DFT results

formula; case; method; remark; initial-state O 1s binding-energy shift (relative to its element's mean in the defect-free film) [eV]; initial-state O 1s binding-energy shift (relative to the same atom without the defect) [eV]
amorphous InGaZnO4 of low density (5.24 g/cm³); "O atom (bonded to 1 In, 1 Ga and 1 Zn; 3.18 Å from the defect) at an O vacancy holding one H (charge +1; as H on metal; the missing O was bonded to 2 Ga and 1 Zn; nearest metals Ga at 1.8 Å, Ga at 2.1 Å, Zn at 2.7 Å, In at 3.6 Å and In at 3.9 Å)"; DFT-r2SCAN; "not checked against measurements; a learned potential made the glass; without the cell's charged background, about 0.2 eV higher per unit of positive charge; with the core hole its sign may differ"; 0.55; 0.30
a-In-Ga-O (cation ratio In:Ga = 3:1); "O atom (bonded to 2 In and 1 Ga; 2.80 Å from the defect) at an O vacancy holding two H (charge 0; as two H on metals; the missing O was bonded to 1 In and 2 Ga; nearest metals Ga at 1.8 Å, In at 2.2 Å, Ga at 2.5 Å, Ga at 2.9 Å and Ga at 3.5 Å)"; DFT-r2SCAN; "not checked against measurements; a learned potential made the glass; with the core hole its sign may differ"; 0.05; 0.29
non-crystalline In2O3; "O atom (bonded to 4 In; 3.91 Å from the defect) at an O vacancy (charge 0; the missing O was bonded to 4 In; nearest metals In at 1.6 Å, In at 2.1 Å, In at 2.1 Å and In at 2.7 Å)"; DFT-r2SCAN; "not checked against measurements; a learned potential made the glass; it may ionize in a larger cell; with the core hole its sign may differ"; -0.10; -0.06
amorphous In-Ga-Zn oxide (In:Ga:Zn = 2:1:2); "O atom (neighbours Ga at 1.79 Å (which has 4 O), Ga at 1.88 Å (3 O), Zn at 2.03 Å (6 O); 2.68 Å from the defect) at an O vacancy (charge 0; the missing O was bonded to 1 In and 2 Ga; nearest metals Ga at 1.2 Å, In at 1.9 Å, Ga at 2.1 Å, Ga at 3.3 Å and Zn at 3.4 Å)"; DFT-r2SCAN; "not checked against measurements; a learned potential made the glass; it may ionize in a larger cell; with the core hole its sign may differ"; -0.13; -0.53
a-In-Ga-O (cation ratio In:Ga = 1:2); "O atom (bonded to 3 Ga; 2.82 Å from the defect) at interstitial H (charge +1; as a hydroxyl; nearest metals Ga at 2.5 Å, Ga at 2.5 Å, Ga at 2.7 Å, Ga at 3.3 Å and Ga at 3.5 Å)"; DFT-r2SCAN; "not checked against measurements; a learned potential made the glass; without the cell's charged background, about 0.2 eV higher per unit of positive charge; with the core hole its sign may differ"; -0.05; 0.12
amorphous Ga2O3; "O atom (bonded to 3 Ga; to 4 Ga without the defect; 1.72 Å from the defect) at an O vacancy (charge +2; the missing O was bonded to 3 Ga; nearest metals Ga at 2.1 Å, Ga at 2.1 Å, Ga at 2.3 Å, Ga at 2.7 Å and Ga at 3.1 Å)"; DFT-r2SCAN; "not checked against measurements; a learned potential made the glass; without the cell's charged background, about 0.2 eV higher per unit of positive charge; with the core hole its sign may differ"; 0.97; 0.76
amorphous indium gallium zinc oxide with an atomic ratio of In:Ga:Zn = 1:3:2; "O atom (bonded to 1 In, 1 Ga and 1 Zn; 2.87 Å from the defect) at interstitial H (charge +1; as a hydroxyl; nearest metals Ga at 2.5 Å, Ga at 2.6 Å, In at 2.9 Å, In at 3.3 Å and Zn at 3.5 Å)"; DFT-r2SCAN; "not checked against measurements; a learned potential made the glass; without the cell's charged background, about 0.2 eV higher per unit of positive charge; with the core hole its sign may differ"; 0.21; 0.37
amorphous In-Ga-Zn oxide (In:Ga:Zn = 1:2:1); "O atom (bonded to 1 In, 1 Ga and 1 Zn; 3.87 Å from the defect) at an O vacancy holding one H (charge -1; as H on metal; the missing O was bonded to 3 Ga; nearest metals Ga at 1.4 Å, Zn at 2.0 Å, Ga at 2.3 Å, Zn at 3.0 Å and Ga at 3.2 Å)"; DFT-r2SCAN; "not checked against measurements; a learned potential made the glass; metals trap two of the electrons, and in HSE06 such forms are almost never as stable as charge +1; without the cell's charged background, about 0.2 eV higher per unit of positive charge; with the core hole its sign may differ"; -0.71; -0.01
amorphous indium gallium zinc oxide with an atomic ratio of In:Ga:Zn = 2:3:1; "O atom (bonded to 3 Ga; 2.95 Å from the defect) at interstitial H (charge -1; as H on metal; nearest metals In at 1.8 Å, In at 2.1 Å, Ga at 2.9 Å, In at 3.0 Å and Ga at 3.4 Å)"; DFT-r2SCAN; "not checked against measurements; a learned potential made the glass; usually not the lowest form at this charge; without the cell's charged background, about 0.2 eV higher per unit of positive charge; with the core hole its sign may differ"; -0.39; -0.11
a-In-Zn-O (cation ratio In:Zn = 1:2); "O atom (bonded to 1 In and 3 Zn; 3.47 Å from the defect) at interstitial H (charge -1; as a hydroxyl; nearest metals Zn at 2.3 Å, Zn at 2.4 Å, Zn at 2.5 Å, In at 2.8 Å and Zn at 3.0 Å)"; DFT-r2SCAN; "not checked against measurements; a learned potential made the glass; metals trap two of the electrons, and in HSE06 such forms are almost never as stable as charge +1; without the cell's charged background, about 0.2 eV higher per unit of positive charge; with the core hole its sign may differ"; 0.44; -0.24
amorphous Ga-Zn oxide (Ga:Zn = 1:2); "O atom (bonded to 2 Ga and 1 Zn; 3.87 Å from the defect) at an O vacancy holding two H (charge +2; as one H on metal and a hydroxyl; the missing O was bonded to 2 Ga and 1 Zn; nearest metals Ga at 1.8 Å, Ga at 1.9 Å, Zn at 2.3 Å, Zn at 2.7 Å and Zn at 3.6 Å)"; DFT-r2SCAN; "not checked against measurements; a learned potential made the glass; without the cell's charged background, about 0.2 eV higher per unit of positive charge; with the core hole its sign may differ"; -0.01; 0.15
amorphous indium gallium zinc oxide with an atomic ratio of In:Ga:Zn = 1:1:4; "O atom (bonded to 1 In and 3 Zn; 4.00 Å from the defect) at an O vacancy holding two H (charge +2; as one H on metal and a hydroxyl; the missing O was bonded to 2 Ga and 1 Zn; nearest metals Ga at 1.8 Å, Zn at 1.9 Å, Ga at 2.0 Å, Ga at 3.2 Å and Ga at 3.4 Å)"; DFT-r2SCAN; "not checked against measurements; a learned potential made the glass; without the cell's charged background, about 0.2 eV higher per unit of positive charge; with the core hole its sign may differ"; 0.12; 0.03
amorphous indium gallium zinc oxide with an atomic ratio of In:Ga:Zn = 5:1:6; "O atom (of a hydroxyl; neighbours Zn at 2.01 Å (which has 4 O), In at 2.17 Å (5 O), Zn at 2.32 Å (5 O); H at 0.990 Å; 0.99 Å from the defect) at interstitial H (charge +1; as a hydroxyl; nearest metals Zn at 2.4 Å, Zn at 2.4 Å, In at 2.5 Å, Zn at 2.8 Å and In at 2.9 Å)"; DFT-r2SCAN; "not checked against measurements; a learned potential made the glass; without the cell's charged background, about 0.2 eV higher per unit of positive charge; with the core hole its sign may differ"; 0.53; 0.70
amorphous indium gallium zinc oxide with an atomic ratio of In:Ga:Zn = 4:2:3; "O atom (neighbours Zn at 2.04 Å (which has 4 O), In at 2.16 Å (5 O), In at 2.25 Å (5 O), In at 2.27 Å (6 O); 2.88 Å from the defect) at an O vacancy (charge 0; the missing O was bonded to 2 In and 2 Ga; nearest metals Ga at 1.5 Å, Ga at 1.9 Å, In at 2.4 Å, In at 2.5 Å and Zn at 3.5 Å)"; DFT-r2SCAN; "not checked against measurements; a learned potential made the glass; it may ionize in a larger cell; with the core hole its sign may differ"; 0.18; 0.26
amorphous indium gallium zinc oxide with an atomic ratio of In:Ga:Zn = 2:1:1; "O atom (bonded to 1 In, 2 Ga and 1 Zn; 3.09 Å from the defect) at interstitial H (charge +1; as a hydroxyl; nearest metals Zn at 2.3 Å, Zn at 2.3 Å, In at 2.6 Å, Ga at 2.8 Å and In at 3.0 Å)"; DFT-r2SCAN; "not checked against measurements; a learned potential made the glass; without the cell's charged background, about 0.2 eV higher per unit of positive charge; with the core hole its sign may differ"; 0.59; -0.10
amorphous indium gallium zinc oxide with an atomic ratio of In:Ga:Zn = 10:1:1; "O atom (bonded to 2 Ga and 1 Zn; 3.29 Å from the defect) at an O vacancy holding two H (charge +2; as one H on metal and a hydroxyl; the missing O was bonded to 2 In, 1 Ga and 1 Zn; nearest metals In at 2.1 Å, Zn at 2.2 Å, In at 2.2 Å, Ga at 2.4 Å and Ga at 3.7 Å)"; DFT-r2SCAN; "not checked against measurements; a learned potential made the glass; without the cell's charged background, about 0.2 eV higher per unit of positive charge; with the core hole its sign may differ"; 0.57; 0.15